Q: What does PBE give for MgSO4 in Cmcm?
A: The crystallographic density Dx is 2.87 g/cm3, the decomposition energy ΔEd (compound minus competing phases) is -53 meV per atom and the cohesive energy of the solid is 4.76 eV/atom.
In the lab, it shows a density of 2.93 g/cm³. In the lab, MgSO4 (phase not stated) shows a cohesive energy of 2708.1 kJ/mol (298 K).

Q: What does r²SCANh give for Mg5CdS6 in P3m1?
A: The magnetic moment per atom is 0.0 μ_B/atom.

Q: What does r²SCAN+rVV10 give for TlYS2 in R-3m?
A: The magnetic moment per atom is 0.0 μ_B/atom.

Q: What does r2SCAN give for VMn3 in Fm-3m?
A: The B0 is 89 GPa.

Q: What does r²SCANh give for LiLu5Ti2O12 in Cc?
A: The calculated Eg is 4.7 eV.

Q: What does PBEsol give for SrTcRhSi2 in I-4m2?
A: The magnetic moment per atom is 0.0 μ_B/atom.

Q: What does r²SCAN disordered spins, mean field give for γ-MnO(OH) in P21/c (transition: Néel)?
A: The Néel temperature in the mean-field approximation from disordered local moments is 90 K.

Task: estimate the r²SCAN+U+rVV10 result for VO(AsO4) in P4/n (element: Li).
Answer: V_avg for Li intercalation 3.56 V and theoretical specific capacity for lithium insertion 126 mAh/g

Q: What does optB86b-vdW give for CuSbSe2 in Cmc21?
A: The average volume per atom is 24 Å3/atom.

Q: What does r²SCAN+U give for ordered K0.5Na0.5VO3 in C2?
A: The formation energy per atom is -2.4 eV/atom.

Task: estimate the r2SCAN result for scheelite YbAsO4.
Answer: max. atomic moment 0.95 μB and Js 0.00 T

Task: estimate the r2SCAN result for LiBO2 in R3.
Answer: magnetic moment per atom 0.0 μ_B/atom

Task: estimate the r2SCAN result for LiCuO2 in C2/m (non-spin-polarized).
Answer: calculated minimum vertical gap between the valence and conduction bands 1.13 eV

Q: What does r2SCAN give for BaBeO2 in Cmce?
A: The crystallographic density Dx is 5.69 g/cm3 and the cohesive energy of the solid is 5.80 eV/atom.

Q: What does r²SCAN+rVV10 give for Tb4AsTe3 in I4/mmm?
A: The average volume per atom is 28 Å3/atom.

Task: estimate the r2SCAN result for CeIrAl in Pnma.
Answer: magnetic moment per atom 0.1 μ_B/atom